cubic ZnMg in No. 221, at 7.5 gigapascals by LDA (remark: without LO-TO splitting) → highest zone-center phonon 274 cm-1
Zr4AlSn in P-6m2 by PET-OMAD-S (machine-learned potential) → bulk modulus 105 GPa
rhombohedral ReCr6O12 in No. 148 by PBE+U → formation energy -2.16 eV/atom
hexagonal Pd4SiGe in No. 187 by rVV10 → theoretical band gap 0.00 eV